DFT results

We ran PBE0-D3(BJ)/SMD//B3LYP-D4 on the aqueous reaction between the OH⁻ anion and SiH(SiH3)F-H (a cluster analogue of silicon) that breaks the Si–H bond (3 additional explicit water molecules, 1 M etchant, associative pathway, not the lowest path found) (remark: this method missed its lab check; rough, as a constrained structure stands in for a saddle) and found that its Gibbs energy barrier at 25 °C (largest rise from the reactants or any minimum reached first) is 40.9 kJ/mol.

When rupture of the Si-O bond in the BSG cluster model Si(OH)3-OB(OH)2 by 2HF (aq) (associative route in 1 M pre-associated etchant with 3 extra explicit solvent waters) is calculated with PBE0-D3(BJ)/SMD//B3LYP-D4 (remark: this method missed its lab check), the Gibbs energy barrier at 25 °C (largest rise from the reactants or any minimum reached first) is 55.8 kJ/mol and the log10 of the Eyring rate per bond in s⁻¹ (25 °C, 1 mol/L of preassociated etchant) is 3.0.

When the aqueous oxidation of the Ge-Si bond of GeH(OH)2-SiH3 (a cluster model of SiGe) by H2SO5 (3 further explicit waters, etchant at 1 mol/L, its parts already together, multistep oxidation) is calculated with PBE0-D3(BJ)/SMD//B3LYP-D4 (remark: this method missed its lab check; ωB97M-V's barriers for Ge and SiGe are far above those from measured etch rates), the Gibbs energy barrier at 25 °C (largest rise from the reactants or any minimum reached first) is 77.5 kJ/mol and the log10 of the Eyring rate per bond in s⁻¹ (25 °C, 1 mol/L of preassociated etchant) is -0.8.

We ran ωB97M-V/SMD//B3LYP-D4 on the aqueous cleavage of the Ge-H bond of Ge(GeH3)3-H (a cluster model of germanium) by acid hydrolysis with H3O⁺ (1 M etchant, +3 explicit H2O, direct reaction, no adduct formed) (remark: this method missed its lab check; ωB97M-V's barriers for Ge and SiGe are far above those from measured etch rates) and found that its Gibbs energy barrier at 25 °C (largest rise from the reactants or any minimum reached first) is 143.2 kJ/mol, its log10 of the Eyring rate per bond in s⁻¹ (25 °C, 1 mol/L of etchant) is -12.3 and its log10 of the second-order Eyring rate constant per bond in L mol⁻¹ s⁻¹ (25 °C, dilute limit) is -12.3.

When the aqueous cleavage of the Si-O bond of Si(CH3)2-O in the ring Si(CH3)2O(SiH2O) (a cluster model of a low-k organosilicate) by HF2⁻ (3 further explicit waters, etchant at 1 mol/L, associative path) is calculated with ωB97M-V/SMD//B3LYP-D4 (remark: this method missed its lab check), the Gibbs energy barrier at 25 °C (largest rise from the reactants or any minimum reached first) is 32.5 kJ/mol, the log10 of the Eyring rate per bond in s⁻¹ (25 °C, 1 mol/L of etchant) is 7.1 and the log10 of the second-order Eyring rate constant per bond in L mol⁻¹ s⁻¹ (25 °C, dilute limit) is 7.1.

We ran LC-ωPBE-D3(BJ)/SMD//B3LYP-D4 on the aqueous oxidation of the Si-H bond of Si(SiH3)(OH)2-H (a cluster model of silicon) by H2O2 with F⁻ (+3 explicit H2O, [preassociated etchant] = 1 M, stepwise oxidation) (remark: this method missed its lab check) and found that its Gibbs energy barrier at 25 °C (largest rise from the reactants or any minimum reached first) is 124.2 kJ/mol and its log10 of the Eyring rate per bond in s⁻¹ (25 °C, 1 mol/L of preassociated etchant) is -9.0.

We ran r2SCAN-D4/SMD//B3LYP-D4 on Si–O bond cleavage in Si(OH)3-OSiH3 (a cluster model of SiO2) by H3PO4 in aqueous solution (6 additional explicit water molecules, 1 M etchant, associative pathway, not the lowest path found) (remark: this method missed its lab check) and found that its Gibbs energy barrier at 25 °C (largest rise from the reactants or any minimum reached first) is 65.6 kJ/mol.

We ran ωB97M-V/C-PCM//B3LYP-D4 on the reaction of the HF2⁻ anion with Si(OSiH3)F2–OSiH3 (model compound for SiO2) that cleaves the Si–O linkage in water (2 additional explicit water molecules, 1 M etchant, associative pathway, not the lowest path found) (remark: this method missed its lab check) and found that its Gibbs energy barrier at 25 °C (largest rise from the reactants or any minimum reached first) is 34.6 kJ/mol.